[r2SCAN] Ca2MnGa3 (Cmcm): E_form = -0.44 eV per atom
[r2SCAN] RbYbS₂O₈ (P2/c): E_form = -2.17 eV per atom
[r2SCAN+rVV10] K2Ag2ZrS4 (C222): E_form = -1.16 eV per atom
[r2SCAN+U] AgUF6 (R-3): E_form = -3.12 eV per atom
[r2SCAN] Rb2Zn2TeO6 (C2/m): E_form = -1.54 eV per atom
[r2SCAN+rVV10] C₁₄H₁₅BrO₃ (P2₁): E_form = -0.22 eV per atom
[r2SCAN] BiGa₂Ca₅ (I4/mcm): E_form = -0.64 eV per atom
[r2SCAN+rVV10] SnCdAg₂S₄ (Pm): E_form = -0.37 eV per atom; vs experiment: SnCdAg2S4 (phase not stated): formation enthalpy -383.3 kJ/mol (298 K)
[r2SCAN+rVV10] OsRbCl₆ (R3̄m): E_form = -1.15 eV per atom
[r2SCAN+rVV10] Bi₄Pt₂Sr (P4₂/mnm): E_form = -0.40 eV per atom
[r2SCAN] Al₃ZnY₃Si₂ (P6̄2m): E_form = -0.64 eV per atom
[r2SCAN] PdCaBa₂ (Pnna): E_form = -0.36 eV per atom
[r2SCAN] Y3Ru4Ga4 (Immm): E_form = -0.48 eV per atom
[r2SCAN] Ba7Rh3 (P63mc): E_form = -0.17 eV per atom
[r2SCAN] Al₃Ir₄Sc (P4/mmm): E_form = -1.07 eV per atom
[r2SCAN+rVV10] InV₃Sb₅ (P6/mmm): E_form = -0.09 eV per atom
[r2SCAN] CuIrHf₂ (P4/mmm): E_form = -0.60 eV per atom
[r2SCAN] Hg₂Rb₃F₇ (I4/mmm): E_form = -2.29 eV per atom
[r2SCAN] Ti4Al (Imma): E_form = -0.19 eV per atom
[r2SCAN] InAgLaSr (F4̄3m): E_form = -0.42 eV per atom
[r2SCAN] MnScSi (P6̄2m): E_form = -0.67 eV per atom
[r2SCAN] Zn₂Ni₅Mn (I4/mmm): E_form = -0.19 eV per atom
[r2SCAN+rVV10] HgAgNaBr₄ (Imma): E_form = -0.84 eV per atom
[r2SCAN] Cu2HfGe (Cmcm): E_form = -0.32 eV per atom
[r2SCAN] BaNi2In (P63/mmc): E_form = -0.19 eV per atom
[r2SCAN] Sc2PtSn (P21/m): E_form = -1.04 eV per atom
[r2SCAN+rVV10] C₃₀H₃₂N₂ (P1̄): E_form = -0.03 eV per atom
[r2SCAN] YSmNCl₃ (C2/m): E_form = -2.45 eV per atom
[r2SCAN+rVV10] Mg₂Cs₃Br₇ (I4/mmm): E_form = -1.91 eV per atom
[r2SCAN+U] AlCuBa₂F₉ (P2₁): E_form = -3.61 eV per atom
[r2SCAN+U+rVV10] Rb3Tl3CuCl8 (C2/m): E_form = -1.44 eV per atom
[r2SCAN] PdRuZr₂Sb₂ (I4̄2d): E_form = -0.92 eV per atom